First-principles data

1. SiH3CH3 adsorbed on Si-terminated MnP-type RhSi(011) (axes b < a < c) precovered with 4.4 PF3 per nm², supercell area of 1.58 nm²: rev-vdW-DF2 d(C–H) in the adsorbate 1.10 angstrom, d(C–Si) in the adsorbate 1.88 angstrom, maximum Si–H bond distance in the adsorbate 1.50 angstrom